Simulation summary

r2SCAN ΔSCF on r2SCAN+rVV10 geometries gives a surface O atom (bonded to Zn, and to Si of the adsorbate; accepting an H bond from O; 0.7 Å above the adsorbate-free surface's top heavy atom) beside reacted SiCl4 (split into Cl3Si (on O) and Cl (on Zn)) on hydroxylated wurtzite ZnO(0001), with 5.6 bridging OH per nm² (coverage 0.92 per nm²) (remark: its lab check passed, but had no case like this; the slab has an unscreened polarization field; other products may be lower) a final-state (screening) part of the O 1s shift (relative to the substrate's own line) of 0.93 eV.